DFT results

Compound & Symmetry & System & Theory & Remark & Result \\
\hline
WTaSe3S & Pm, no. 6 & ε_biax = +1.5% in the (001) plane, all other strains zero & r2SCAN+D3(BJ) & - & lowest zone-center optical phonon frequency (negative if imaginary) 59.70 1/cm \\
Mg4SeO3 & Pm-3m, no. 221 & - & mTASK & - & harmonic average of the effective mass of holes over crystal directions 0.765 m_e \\
YPdAlSi2 & I-4m2 & - & DFT-LDA & - & electronic DOS in a window of about ±0.2 eV centered on the Fermi energy 0.311 states/eV per atom \\
ordered ScAl0.25In0.75O3 & P-1, no. 2 & - & SevenNet-0+D3(BJ) (machine-learned potential) & doubtful: the cell and its end members may not have kept one structure & enthalpy of mixing ΔH_mix from the Pnma end members ScAlO3 and ScInO3 19.01 meV/atom \\
HfNb2Ni6Ga3 intermetallic & Immm, no. 71 & - & HSE & doubtful: the cell and its end members may not have kept one structure & enthalpy of mixing ΔH_mix from the Fm-3m end members NbNi2Ga and HfNi2Ga -3.249 meV/atom \\
MnAu2 & Immm & - & r²SCAN & without LO-TO splitting & highest optical phonon frequency at Γ 177 1/cm \\
lanthanum aluminum telluride LaAlTe2 & Pm, no. 6 & - & HSE & - & theoretical minimum direct energy gap 0.919 eV \\
AlSnTe3 & P-31m & - & HSE & - & theoretical bandgap 1.03 eV \\